Computed values

We ran r2SCAN on Ge at the Ru(0001)/TiN(111) coincidence interface with Ti-terminated TiN (one solute atom per 1.01 nm², matched at 16:13 surface cells, rotated by 13.9°, TiN strained by 0.3% and 0.3%) (remark: not checked against measurements; an idealized interface, with no sites tried inside the TiN; the conductor would break within itself first) and found that its free-surface segregation energy from a substitutional site in bulk Ru (negative if bound) (solute on the TiN fracture surface) is -1.05 eV.